First-principles data

| Formula | Case | Functional | Remark | Mean nearest-neighbor distance of Fe [Å] | Shortest nearest-neighbor distance of Fe [Å] | Longest nearest-neighbor distance of Fe [Å] | Displacement of Fe from the lattice site [Å] | Magnetic moment per dopant [μB] | Mean nearest-neighbor distance of the replaced atom in the undoped host [Å] |
|---|---|---|---|---|---|---|---|---|---|
| MoS2 (2H polytype, P63/mmc) containing 7.7×10²⁰ Fe atoms per cm³ on 4.17% of its Mo lattice sites | bulk layered crystal, periodic array of neutral dopants, at the undoped r2SCAN+rVV10 lattice, site symmetry mm2 | r²SCAN+rVV10 | not checked against measurements; another form is close in energy, and other methods may prefer it | 2.293 | 2.284 | 2.312 | 0.11 | 2 | 2.405 |